{"formula": "Cu2CaO2", "sg": "I4_1/amd, No. 141", "xc": "GW (G0W0@r²SCAN)", "quasiparticle weight at valence top": 0.68, "quasiparticle weight at conduction bottom": 0.79}
{"formula": "In7AlSb8", "sg": "F-43m", "xc": "GW (G0W0@r²SCAN)", "quasiparticle weight at valence top": 0.75, "quasiparticle weight at conduction bottom": 0.76, "calculated band gap with spin-orbit coupling [eV]": 0.32}
{"formula": "CuZn2GaTe4", "sg": "I-42m", "xc": "GW (G0W0@r²SCAN)", "quasiparticle weight at valence top": 0.75, "quasiparticle weight at conduction bottom": 0.79}
{"formula": "Heusler TiFe2Si", "xc": "GW (G0W0@r²SCAN)", "quasiparticle weight at valence top": 0.72, "quasiparticle weight at conduction bottom": 0.67}